DFT results

Formula, Space group, Case, Theory, Remark, Result
GeScSbTe4, R3m, -0.8% biaxial strain in the (0001) plane, rev-vdW-DF2, -, volume 29.7 Å³/atom
delafossite CuRhO2, R-3m, -, DFT (PBE), without LO-TO splitting, top optical phonon 655 cm-1